{"formula": "SiGe", "sg": "P3m1, trigonal", "xc": "HSE06", "lowest optical phonon at the zone centre (negative if imaginary) [cm⁻¹]": 61.98}
{"formula": "IrCrTa2", "sg": "P4/mmm, tetragonal", "case": "-2.4% biaxial strain in the (001) plane", "xc": "HSE06", "lowest optical phonon at the zone centre (negative if imaginary) [cm⁻¹]": 113.0}